DFT results

* In2GaAsSb2 (space group P3m1), +2% uniaxial strain along [1-100]: DFT (r2SCAN) calculated band gap 0.00 eV
* monoclinic CoNiGeSi (space group P2_1), under biaxial strain of +1% in the (001) plane: revPBE density of states within about 0.2 eV of the Fermi level 0.495 states/eV per atom
* LaLuAl2O6 (space group R32): DFT-PBEsol mean electron effective mass 1.71 electron masses
* tetragonal Pt2CuAl (space group P4/mmm), under uniaxial strain of +2.4% in the [001] direction: DFT-PBEsol volume 13.7 Å³ per atom
* ZrSnTe4, sheet: DFT (LDA) mean distance to the nearest neighbour 2.870 Å, height between the outermost atoms 3.544 Å, lattice constant a 3.876 Å, lattice constant b 7.079 Å, mean distance from the Te site to its 3 nearest neighbours 2.899 Å
* MnMoCN (space group P-6m2), +3.38% shear strain between [0001] and [1-100]: DFT-PBEsol net magnetic moment 0.43 μB per atom
* orthorhombic KLuSn2O6 (space group Amm2), P = 1.5 GPa: HSE06@PBE calculated band gap 3.24 eV
* tetragonal SnBi (space group I-4m2): PET-OMat-S (machine-learned potential) lowest optical phonon at the zone centre (negative if imaginary) 30.98 cm⁻¹
* In2GaAl3Sb6 (space group Cm): DFT (LDA) formation energy -0.12 eV per atom
* rhombohedral MgMnSSe (space group R3m): DFT-PBE (remark: not the ground state) largest spin moment on one atom 4.292 μB
* rhombohedral CdHgTe2 (space group R3m), under uniaxial strain of +4.5% in the [0001] direction: Stillinger-Weber (force field) energy relative to the unstrained cell 11.13 meV/atom, uniaxial stress, positive in tension 2.380 GPa
* 4H-Ge, under biaxial strain of +2% in the (0001) plane: PET-OMAD-S (machine-learned potential) energy relative to the unstrained cell 7.549 meV/atom, mean in-plane stress, positive in tension 2.587 GPa